We ran DFT-LDA on Mg2MnSe3 (Imm2) (at 4 GPa) and found that its conduction-band effective mass is 1.73 m0.
We ran GGA-PBEsol on Sr2CPNIBr (Pm) and found that its conduction-band effective mass is 1.35 m0.
We ran v2-sregTM on Lu2Sr2O5 (P4/mmm) and found that its conduction-band effective mass is 0.38 m0.
We ran vdW-DF-cx on COTe (R3m) (+1% uniaxial strain along [11-20]) (remark: doubtful) and found that its conduction-band effective mass is 1.18 m0.
We ran rev-vdW-DF2 on Sn2Ge2SeTe3 (Pm) (+1.6% uniaxial strain along [010], other dimensions held) (remark: doubtful) and found that its conduction-band effective mass is 0.19 m0.
When SrPS4 (P-1) is calculated with r2SCAN meta-GGA, the conduction-band effective mass is 1.85 m0.
We ran r2SCAN meta-GGA on ordered Mg0.5Hg0.5S (P3m1) and found that its conduction-band effective mass is 0.15 m0.
When C9H6AuClN3PS3 (P-1) (at 4 GPa) is calculated with M11-L (remark: doubtful), the conduction-band effective mass is 4.48 m0.
We ran GFN1-xTB (tight binding) on TiSi3C4 (Amm2) and found that its conduction-band effective mass is 2.41 m0.
When MgAg2C2O6 (R-3) is calculated with GGA-PBEsol, the conduction-band effective mass is 0.59 m0.
When C10H22MnN4O16P4 (P-1) is calculated with SOGGA (remark: doubtful), the conduction-band effective mass is 7.46 m0.
When Cs2Ca2PAs (P4mm) is calculated with r2SCAN meta-GGA, the conduction-band effective mass is 0.55 m0.
When Al3Ga5Sb6As2 (Cm) is calculated with GGA-PBEsol, the conduction-band effective mass is 0.04 m0.
When CaF2 (Fm-3m) (+3% biaxial strain in the (110) plane) is calculated with DFT-LDA, the conduction-band effective mass is 0.54 m0.
We ran GGA-PBEsol on NbSc2KO6 (R3) (remark: doubtful) and found that its conduction-band effective mass is 3.02 m0.
We ran r2SCAN meta-GGA on Ir2Ca5BaO12 (P1) (remark: doubtful) and found that its conduction-band effective mass is 1.45 m0.
We ran r2SCAN meta-GGA on Sn3Br4I2 (P-3m1) (-1% biaxial strain in the (0001) plane) and found that its conduction-band effective mass is 0.52 m0.
We ran SCAN+rVV10 on Al4CdSb4Te (R3m) (remark: doubtful) and found that its conduction-band effective mass is 0.34 m0.
We ran GGA-PBEsol on Rh2O3(II)-type In2O3 (+3.6% shear strain between [001] and [010]) and found that its conduction-band effective mass is 0.14 m0. In experiments on unstrained In2O3 (cubic, Ia-3), the electron mass is 0.3 m_e.
When antimonselite (Sb2Se3) (+4.5% shear strain between [001] and [010]) is calculated with r²SCAN+D3(BJ), the conduction-band effective mass is 0.34 m0. When unstrained Sb2Se3 (Pnma) is measured, the electron mass is 2.2 m_e.
When Zr2PbBaO6 (Pmm2) is calculated with GGA-PBEsol, the conduction-band effective mass is 0.68 m0.
When C10H8P3O6V (C2) is calculated with rVV10 (remark: doubtful), the conduction-band effective mass is 3.52 m0.
When C7H5IO2 (P21) (at 1.5 GPa) is calculated with DFT-LDA (remark: doubtful), the conduction-band effective mass is 4.08 m0.
We ran r2SCAN meta-GGA on BiNaKRb (P63mc) and found that its conduction-band effective mass is 0.09 m0.